compound; symmetry; theory; remark; result
BaMgS2; Pnma; r²SCAN; -; mh* (harmonic average over directions) 0.794 m_0
lithium magnesium zirconium selenide (Li2MgZrSe4); P2/m; HLE16; -; mh* (harmonic average over directions) 0.617 m_0
cesium gold phosphide (Cs3Au3P2); R-3m; r²SCAN; -; mh* (harmonic average over directions) 0.683 m_0
Ag2HgSiO4; Pmn2_1; TASK; doubtful; mh* (harmonic average over directions) 2.979 m_0
potassium copper selenide (KCu3Se2); P-3m1; GGA-PBEsol; -; "mh* (harmonic average over directions) 0.524 m_0; VRH shear modulus G 11.38 GPa; E_Hill 28.50 GPa; single-crystal elastic constant C11 45.76 GPa; single-crystal elastic constant C12 14.53 GPa"
AsSCl; P21/m; r2SCAN+D4; -; mh* (harmonic average over directions) 1.237 m_0
copper sulfide (Cu2S3); Fdd2; r²SCAN; doubtful; mh* (harmonic average over directions) 0.835 m_0
potassium sodium phosphide (K2NaP); F-43m; mTASK; -; mh* (harmonic average over directions) 1.351 m_0
PbCdSTe; R3m; GGA-PBEsol; -; "mh* (harmonic average over directions) 0.500 m_0; VRH shear modulus G 9.32 GPa; E_Hill 24.93 GPa; single-crystal elastic constant C11 63.57 GPa; single-crystal elastic constant C12 47.48 GPa"
Cu2InGaW4O16; C2; GGA-PBEsol; -; "mh* (harmonic average over directions) 1.754 m_0; VRH shear modulus G 54.75 GPa; E_Hill 146.2 GPa; largest normal-mode wavenumber at the simulation cell's Brillouin-zone center 850.4 cm⁻¹; mixing enthalpy with respect to C2/c CuInW2O8 and C2/c CuGaW2O8 7.360 meV per atom; VRH Poisson's ratio 0.335"
ordered AlP0.75As0.25; Amm2; optPBE-vdW; -; "mh* (harmonic average over directions) 0.331 m_0; VRH shear modulus G 46.11 GPa; E_Hill 115.5 GPa; VRH Poisson's ratio 0.252; calculated Vickers hardness (empirical relation) 6.962 GPa"
Na3CdH5; I4/mcm; GGA-PBEsol; -; "mh* (harmonic average over directions) 0.945 m_0; VRH shear modulus G 14.52 GPa; E_Hill 35.99 GPa; single-crystal elastic constant C11 37.85 GPa; single-crystal elastic constant C12 10.88 GPa"
AlGa3Si2O10; Pnn2; GGA-PBEsol; -; "mh* (harmonic average over directions) 3.494 m_0; VRH shear modulus G 71.77 GPa; E_Hill 184.1 GPa; largest normal-mode wavenumber at the simulation cell's Brillouin-zone center 1056 cm⁻¹; mixing enthalpy with respect to Pnnm Al2SiO5 and Pnnm Ga2SiO5 3.104 meV per atom; VRH Poisson's ratio 0.283"
GeHfO4; Cmmm; r²SCAN; -; mh* (harmonic average over directions) 1.659 m_0
titanium nickel platinum germanide (Ti4NiPt3Ge4); P-43m; r²SCAN; -; "mh* (harmonic average over directions) 0.659 m_0; VRH shear modulus G 72.52 GPa; E_Hill 189.7 GPa; largest normal-mode wavenumber at the simulation cell's Brillouin-zone center 302.5 cm⁻¹; mixing enthalpy with respect to F-43m TiPtGe and F-43m TiNiGe 14.73 meV per atom; VRH Poisson's ratio 0.308"
K4SnGeSe2Te2; Pm; r²SCAN; -; "mh* (harmonic average over directions) 0.445 m_0; largest normal-mode wavenumber at the simulation cell's Brillouin-zone center 250.7 cm⁻¹; mixing enthalpy with respect to P21/m K2SnSeTe and P21/m K2GeSeTe -1.227 meV per atom"